Formula, Symmetry, Case, Theory, Transition level above valence band (0/-1) [eV], Transition level below conduction band (0/-1) [eV]
ordered CuAlTe0.5S1.5, "C2, no. 5", v_Cu, r²SCAN with HSE06 band edges, 0.11, 2.27